First-principles data

[HISS] N_O in amorphous In-Zn oxide (In:Zn = 1:5), O site originally coordinated by four Zn atoms at 1.94, 1.94, 2.03 and 2.14 Å (remark: a learned potential made the glass; not checked against measurements, and a related check on crystals missed; a single hole may be bound too weakly; one site in one model): (1+/0) level's depth below the conduction band minimum = 1.05 eV, (0/1-) level's depth below the conduction band minimum = 0.86 eV, (1+/0) level relative to the valence band maximum = 1.81 eV, (0/1-) level relative to the valence band maximum = 2.00 eV
[DD-PBE0] O_i in amorphous InGaZnO4, at a site where it rests at charge 0 as a peroxide ion, with O bonded to Ga at 2.00 Å, Zn at 2.28 Å, and O bonded to Ga at 1.93 Å, Zn at 2.14 Å, In at 2.43 Å (remark: a learned potential made the glass; not checked against measurements, and a related check on crystals missed; one site in one model; includes a lasting rearrangement of the glass): (0/2-) level's depth below the conduction band minimum = 1.23 eV, (0/2-) level relative to the valence band maximum = 2.07 eV
[HISS] one Cl atom replacing one O atom in amorphous In-Ga-Zn oxide (In:Ga:Zn atomic ratio 3:2:1), parent site O, CN = 4: Ga (1.97 Å), In (2.12, 2.19, 2.22 Å) (remark: a learned potential made the glass; not checked against measurements; one site in one model): (1+/1-) level's depth below the conduction band minimum = -0.85 eV
[HSE06 hybrid DFT] an O vacancy in amorphous In-Ga-Zn oxide (In:Ga:Zn = 2:3:1), 174-atom sample no. 6 (remark: a learned potential made the glass; not checked against measurements; the RPA puts such levels lower in energy): depth of the thermodynamic transition level ε(+2/0) below the CBM, using the most stable site for each charge = -0.16 eV
[DD-PBE0] interstitial hydrogen in amorphous indium gallium zinc oxide (In:Ga:Zn = 1:1:2), 162-atom model no. 5 (remark: a learned potential made the glass; not checked against measurements): +1/-1 charge-state transition level measured downward from the CBM (each charge at its preferred site, non-hydride configurations excluded at -1) = -0.48 eV, depth of the thermodynamic transition level ε(+1/-1) below the CBM, using the most stable site for each charge = -0.36 eV
[r2SCAN meta-GGA] interstitial H in amorphous In-Ga-Zn oxide (In:Ga:Zn = 3:1:1), 168-atom sample no. 6 (remark: a learned potential made the glass; not checked against measurements; the RPA puts such levels lower in energy; the trap may ionise in a larger cell): depth of the thermodynamic transition level ε(+1/-1) below the CBM, using the most stable site for each charge = -0.88 eV
[DD-PBE0] peroxo defect of charge +2 arising from hole self-trapping in noncrystalline In-Ga oxide (In:Ga molar ratio 1:5), on atoms within a few Å of an O site at the top of the valence band, originally bonded to Ga at 1.77 Å, Ga at 1.79 Å (remark: a learned potential made the glass; not checked against measurements, and a related check on crystals missed; one site in one model): (2+/0) level's depth below the conduction band minimum = 2.70 eV, (2+/0) level relative to the valence band maximum = 1.64 eV
[HSE06 (relaxed in HSE06)] N on O's site in amorphous In-Ga-Zn oxide (In:Ga:Zn = 1:4:1), at an O site originally bonded to Ga at 1.83 Å, Ga at 1.92 Å, Ga at 2.15 Å (remark: a learned potential made the glass; not checked against measurements, and a related check on crystals missed; one site in one model): (0/1-) level's depth below the conduction band minimum = 1.34 eV, (0/1-) level relative to the valence band maximum = 1.67 eV
[DD-PBE0] one N atom replacing one O atom in amorphous In-Ga-Zn oxide (In:Ga:Zn atomic ratio 3:1:2), original local environment of the O site: 1 Ga at 1.88 Å, 1 Zn at 2.01 Å, 2 In at 2.10 and 2.16 Å (remark: a learned potential made the glass; not checked against measurements, and a related check on crystals missed; a single hole may be bound too weakly; one site in one model; may include the glass's own relaxation): (1+/0) level's depth below the conduction band minimum = 0.04 eV, (0/1-) level's depth below the conduction band minimum = 1.46 eV, (1+/0) level relative to the valence band maximum = 2.90 eV, (0/1-) level relative to the valence band maximum = 1.49 eV
[r2SCAN meta-GGA] interstitial H in non-crystalline In-Zn oxide of metal ratio In:Zn = 1:2, 156-atom model no. 1 (remark: a learned potential made the glass; not checked against measurements; the RPA puts such levels lower in energy): +1/-1 charge-state transition level measured downward from the CBM (each charge at its preferred site, non-hydride configurations excluded at -1) = -1.22 eV
[DD-PBE0] one N atom replacing one O atom in amorphous In-Ga-Zn oxide (In:Ga:Zn atomic ratio 1:1:4), O site originally coordinated by three Zn at 1.91, 1.95 and 1.96 Å and one In at 2.18 Å (remark: a learned potential made the glass; not checked against measurements, and a related check on crystals missed; one site in one model): (1+/1-) level's depth below the conduction band minimum = 1.22 eV, (1+/1-) level relative to the valence band maximum = 2.07 eV
[HSE06 (relaxed in HSE06)] one F atom replacing one O atom in amorphous In-Ga-Zn oxide (In:Ga:Zn atomic ratio 1:3:6), parent site O, CN = 4: Ga (1.93 Å), Zn (1.96, 1.99, 2.05 Å) (remark: a learned potential made the glass; not checked against measurements; one site in one model): (1+/1-) level's depth below the conduction band minimum = -0.81 eV
[r2SCAN meta-GGA] interstitial hydrogen in amorphous indium gallium zinc oxide (In:Ga:Zn = 1:2:1), 171-atom model no. 1 (remark: a learned potential made the glass; not checked against measurements; the RPA puts such levels lower in energy): +1/-1 charge-state transition level measured downward from the CBM (each charge at its preferred site, non-hydride configurations excluded at -1) = -0.81 eV, depth of the thermodynamic transition level ε(+1/-1) below the CBM, using the most stable site for each charge = -0.77 eV
[HSE06 (relaxed in HSE06)] interstitial hydrogen in amorphous indium gallium zinc oxide (In:Ga:Zn = 5:1:6), 162-atom model no. 4 (remark: a learned potential made the glass; not checked against measurements; the RPA puts such levels lower in energy): +1/-1 charge-state transition level measured downward from the CBM (each charge at its preferred site, non-hydride configurations excluded at -1) = -0.97 eV, depth of the thermodynamic transition level ε(+1/-1) below the CBM, using the most stable site for each charge = -0.67 eV
[r2SCAN meta-GGA] O vacancy in amorphous In–Zn–O with a cation ratio In:Zn of 1:1, 162-atom model no. 4 (remark: a learned potential made the glass; not checked against measurements; the RPA puts such levels lower in energy): depth of the thermodynamic transition level ε(+2/0) below the CBM, using the most stable site for each charge = -0.50 eV
[DD-PBE0] interstitial H in amorphous In-Ga-Zn oxide (In:Ga:Zn = 1:3:2), mean over sites (remark: a learned potential made the glass; not checked against measurements; some of its traps are shallow in r2SCAN, and may ionise in a larger cell): (1+/1-) level's depth below the conduction band minimum = 0.05 eV, (+1/-1) charge transition level below the conduction band minimum, after any downhill hop in each charge state = 0.04 eV
[DD-PBE0] Cl on O's site in amorphous In-Ga-Zn oxide (In:Ga:Zn = 4:2:3), at an O site originally bonded to Ga at 1.82 Å, Zn at 1.97 Å, Zn at 2.02 Å, In at 2.26 Å (remark: a learned potential made the glass; not checked against measurements; one site in one model; includes a lasting rearrangement of the glass): (1+/1-) level's depth below the conduction band minimum = -0.44 eV
[r2SCAN meta-GGA] one N atom replacing one O atom in amorphous In-Ga-Zn oxide (In:Ga:Zn atomic ratio 2:1:1), 4-fold O site, pre-defect distances 1.91/1.95 Å to Zn and 2.18/2.28 Å to In (remark: a learned potential made the glass; not checked against measurements, and a related check on crystals missed; a single hole may be bound too weakly; one site in one model): (1+/0) level's depth below the conduction band minimum = 0.97 eV, (0/1-) level's depth below the conduction band minimum = 0.44 eV, (1+/0) level relative to the valence band maximum = 0.41 eV, (0/1-) level relative to the valence band maximum = 0.94 eV
[HSE06 hybrid DFT] N_O in amorphous In-Ga oxide (In:Ga = 1:1), mean across 7 sites, local environment of the replaced O: 1 × In + 2 × Ga (remark: a learned potential made the glass; not checked against measurements, and a related check on crystals missed; a single hole may be bound too weakly): (1+/0) level's depth below the conduction band minimum = 0.56 eV, (0/1-) level's depth below the conduction band minimum = 0.82 eV, (1+/0) level relative to the valence band maximum = 2.13 eV, (0/1-) level relative to the valence band maximum = 1.87 eV
[r2SCAN meta-GGA] H_i in amorphous Ga2O3, 180-atom model no. 1 (remark: a learned potential made the glass; not checked against measurements; the RPA puts such levels lower in energy): +1/-1 charge-state transition level measured downward from the CBM (each charge at its preferred site, non-hydride configurations excluded at -1) = -0.44 eV, depth of the thermodynamic transition level ε(+1/-1) below the CBM, using the most stable site for each charge = -0.34 eV
[r2SCAN meta-GGA] Cl_O in amorphous In-Ga oxide (In:Ga = 3:1), O site originally coordinated by two Ga at 1.84 and 1.88 Å and one In at 2.18 Å (remark: a learned potential made the glass; not checked against measurements; one site in one model; the ion has left its site, so it's more like an interstitial near a neutral vacancy; in a larger cell the conduction band may take its electrons): (1+/1-) level's depth below the conduction band minimum = -0.84 eV
[DD-PBE0] +2 charged peroxide defect (self-trapped holes) in amorphous indium gallium zinc oxide (In:Ga:Zn = 4:1:1), on atoms within a few Å of an O site at the VBM, initially bonded to Zn (1.92 Å), Zn (1.92 Å) and In (2.04 Å) (remark: a learned potential made the glass; not checked against measurements, and a related check on crystals missed; one site in one model): (2+/0) level's depth below the conduction band minimum = 1.60 eV, (2+/0) level relative to the valence band maximum = 1.52 eV
[HSE06 hybrid DFT] O2 interstitial in amorphous In2O3, site next to a void, relaxing at q = 0 to triplet O2 with one O–In bond of 2.62 Å and no metal bond on the other O (remark: a learned potential made the glass; not checked against measurements, and a related check on crystals missed; one site in one model): (0/2-) level's depth below the conduction band minimum = 0.26 eV, (0/1-) level's depth below the conduction band minimum = 0.00 eV, (1-/2-) level's depth below the conduction band minimum = 0.53 eV